With r²SCAN+D3(BJ)-ATM, we obtain for a Ga-on-Si substitution (Ga_Si) (site 2 of 2) in MoSi₇C₈ (space group I4̄m2, #119) (1 in 14) a substitutional energy of 0.88 eV.
With PBEsol, we obtain for S substituting for O (site 5 of 5) in Li4TeO5 (space group P-1) (1 in 20) (remark: doubtful: the cell isn't fully relaxed) a substitutional energy of 3.35 eV.
With PBEsol, we obtain for a Ni-on-Ru substitution (Ni_Ru) in yttrium ruthenium phosphide (YRuP) (space group P6̄2m, #189) (1 in 9) a substitutional energy of 0.29 eV.
With r²SCAN+rVV10, we obtain for Cu substituting for Sn in Sr2SnO4 (space group Cmce) (1 in 4) a substitutional energy of 5.18 eV.
With TM, we obtain for Bi substituting for As (next to 4 Ga) in Ga4BAs5 (space group I-4) (1 in 15) (remark: doubtful: it includes the strain energy of another functional's geometry) a substitutional energy of 1.48 eV.
With r2SCAN, we obtain for an Au-on-Co substitution (Au_Co) in A15 V₃Co (1 in 8) a substitutional energy of 0.58 eV.
With PBEsol, we obtain for a Bi-on-Sb substitution (Bi_Sb) in rubidium potassium sodium antimonide (RbKNaSb) (space group P3̄m1, #164) (1 in 8) a substitutional energy of 0.15 eV.
Calculations on Ta substituting for Sc (14-fold site) in Mg5Sc3 (space group Cmmm) (1 in 12) with MACE-MPA-0 (machine-learned potential) yield a substitutional energy of 1.56 eV.
Calculations on a Ni-on-Si substitution (Ni_Si) in FeSi-type RuSi (1 in 16) with HSE06 (remark: doubtful: it includes the strain energy of another functional's geometry) yield a substitutional energy of 2.65 eV.
Calculations on a vanadium-on-Ti substitution in NiAs-type TiSe (space group P6₃/mmc, #194) (1 in 18) with HSE06 yield a substitutional energy of 1.27 eV.
Calculations on a Re-on-Ge substitution (Re_Ge) in A15 Mo₃Ge (1 in 8) with HSE06 yield a substitutional energy of 1.61 eV.
Calculations on a S-on-Se substitution (S_Se) in Sn₃SeTe₂ (space group P3̄m1, #164) (1 in 4) with r2SCAN (remark: doubtful: the cells may differ in a second way, such as a distortion that only some of them made, so their differences needn't come from the stated change) yield a substitutional energy of -0.12 eV.
With rSCAN, we obtain for Hf substituting for Bi in rhombohedral BiFeO3 (space group R3c) (1 in 6) (remark: doubtful: it includes the strain energy of another functional's geometry) a substitutional energy of -5.84 eV.
Calculations on Pd substituting for Si in Ti3SiO8 (space group P2/m) (1 in 4) with PBEsol yield a substitutional energy of 6.46 eV.
Calculations on a Be-on-Pt substitution (Be_Pt) in L12 PtCu₃ (1 in 8) with r2SCAN (remark: doubtful: it includes the strain energy of another functional's geometry) yield a substitutional energy of 0.58 eV.
With HSE06, we obtain for a Pb-on-Cu substitution (Pb_Cu) in copper indium aluminum sulfide (Cu₂InAlS₄) (space group I4̄2m, #121) (1 in 8) (remark: doubtful: it includes the strain energy of another functional's geometry) a substitutional energy of 2.77 eV.
With vdW-DF-cx, we obtain for a Cd-on-Lu substitution (Cd_Lu) in Lu₂Si₂O₇ (space group C2/m, #12) (1 in 6) (remark: doubtful: it includes the strain energy of another functional's geometry) a substitutional energy of 8.46 eV.
Calculations on Zn substituting for In (site 1 of 2) in In2Ga3Al3P8 (space group Pm) (1 in 4) with vdW-DF-cx (remark: doubtful: it includes the strain energy of another functional's geometry) yield a substitutional energy of 0.39 eV.
Calculations on a Cu-on-Ag substitution (Cu_Ag) in SrAg₂GaSn intermetallic (space group I4mm, #107) (1 in 10) with HSE06 (remark: doubtful: it includes the strain energy of another functional's geometry) yield a substitutional energy of 0.10 eV.
With PET-OMat-S (machine-learned potential), we obtain for a Cl-on-Te substitution (Cl_Te) (site 5 of 5) in ordered ZnSe₀.₃₇₅Te₀.₆₂₅ (space group P3m1, #156) (1 in 15) a substitutional energy of -0.16 eV.
With r2SCAN, we obtain for As substituting for P in InGaPSb (space group I212121) (1 in 8) a substitutional energy of 0.00 eV.
Calculations on an As-on-Se substitution (As_Se) in α-CuInSe₂ (1 in 16) with MS1 (remark: doubtful: it includes the strain energy of another functional's geometry) yield a substitutional energy of 0.94 eV.
With PET-OMat-S (machine-learned potential), we obtain for a Mn-on-Nb substitution (Mn_Nb) (site 2 of 4) in TiTaNb₆ intermetallic (space group Amm2, #38) (1 in 24) a substitutional energy of 0.10 eV.
With OFR2, we obtain for a Cd-on-Zn substitution (Cd_Zn) in magnesium zinc oxide (Mg₂ZnO₃) (space group P4₂/mmc, #131) (1 in 8) (remark: doubtful: it includes the strain energy of another functional's geometry) a substitutional energy of 1.01 eV.